Computed values

Cu2F3 (R-3c)
functional: PBEsol
volume per atom: 11.5 Å³ per atom

MoSSe (P-6m2), ε_biax = +0.75% in the (0001) plane
functional: B3LYP
calculated minimum direct band gap: 1.632 eV

LiCdFeF6 (P-31c)
functional: PBE+U
maximum local spin moment: 4.420 Bohr magnetons

Zr2HfSiO8 (I-4)
functional: PBEsol
calculated VBM–CBM gap: 4.06 eV